| Compound | Space group | Case | Theory | Remark | Result | measured |
|---|---|---|---|---|---|---|
| tetragonal Cs2NiBrCl5 | I4mm, #107 | I replacing Cl (site 1 of 2), 20% I | PBEsol | - | onset of the high-absorption region (α ≥ 10/μm) 1.321 eV; real part of the complex refractive index at 193 nm 2.239; k (193 nm) 0.357 | - |
| orthorhombic Sr7Pd2Ag2 | Imm2, #44 | neutral vacant Ag site (8-fold site), 33-atom cell, from the pure elements | r2SCAN | - | E_f 0.65 eV | - |
| rutile germanium(IV) oxide | P4_2/mnm, #136 | Rh replacing Ge, 1 in 8 | PBEsol | doubtful: differences from other cells or methods may come from unequal k-meshes, smearings or other settings | maximum atom-resolved spin moment 0.493 Bohr magnetons | - |
| chalcopyrite ZnSiP2 | I-42d | - | DD-r2SCANH | - | calculated largest Eg near the Fermi energy 2.071 eV; calculated energy gap between occupied and unoccupied states 2.071 eV | band gap 2.07 eV (chalcopyrite) |